PBEsol predicts that Al₃In₂As₃P₂ [No. 44] has a volume of 23.8 Å^3/atom. GFN1-xTB (tight binding) predicts that Al₃Ga₂InP₆ [No. 156] has an isotropic shear modulus μ (Hill approximation) of 34.50 GPa, an isotropic Young's modulus in the Voigt–Reuss–Hill (VRH) scheme of 89.04 GPa, an elastic tensor component C11 of 119.7 GPa, an elastic tensor component C12 of 50.36 GPa, an elastic tensor component C13 of 37.49 GPa and an elastic tensor component C33 of 147.5 GPa. HISS+SOC gives Pd₂Te₂IBr₃ [No. 6] a calculated bandgap of 0.39 eV. PBEsol gives BeMgPH [No. 156] a volume of 11.8 Å^3/atom. r2SCAN gives CuAg₂Mo₂ [No. 107] (external pressure of 12 GPa) a lattice constant a of 2.625 angstrom, a cell parameter along the c axis of 20.85 angstrom, a volumetric mass density of 10.89 g/cm^3, an average nearest-neighbor distance of 2.625 angstrom, a minimum distance from Cu to its nearest neighbors of 2.625 angstrom and a longest Cu bond length in the first coordination shell of 2.664 angstrom. PET-MAD-S 1.6+D3(BJ) (machine-learned potential) predicts that BeKP [No. 187] has a ΔEf of -0.57 eV atom⁻¹. PBEsol gives NbAlO₄ [No. 119] (initial symmetry I4̄m2) a volume of 11.4 Å^3/atom. HSE06 gives Ir₂VNbO₈ [No. 71] a magnetization M of 0.00 Bohr magnetons per atom. DD-RSH-CAM predicts that Pb₃Pt₄Ti₄Si [No. 38] has a calculated minimum direct energy gap of 0.789 eV. optB88-vdW predicts that Pt₂Ge₂TeS [No. 4] (remark: doubtful: the gap is so narrow that the bands may be crossed or inverted) has a calculated bandgap of 0.09 eV. PBEsol gives TiHfCN [No. 160] (external pressure of 7.5 GPa) a DOS within ~0.2 eV of EF of 0.288 states/eV per atom and a Fermi-surface average of vF of 6.925 10⁵ m/s. TASK gives TlBi₂O₄F [No. 12] (remark: doubtful) a hole effective mass mh* harmonically averaged over directions of 2.044 m_e.